DFT results

Compound & Symmetry & Theory & Result \\
\hline
CsSF5 & P21/m & r²SCAN & elastic constant C$_{44}$ 5.0 GPa; elastic constant C$_{55}$ 3.7 GPa; elastic constant C$_{66}$ 8.5 GPa; elastic constant C$_{15}$ -0.9 GPa; elastic constant C$_{25}$ 1.5 GPa; elastic constant C$_{35}$ -4.0 GPa \\
SrRhCu2 & Pmmn & r²SCAN & plasma frequency ω$_p$ 3.48 eV; RMS Fermi velocity 4.66 ×10⁵ m/s; ρλ 20.2 ×10⁻¹⁶ Ω m²; ω$_p$,min 1.96 eV; maximum plasma energy ħω_p 4.10 eV; ρλ product along the best axis 14.3 ×10⁻¹⁶ Ω m² \\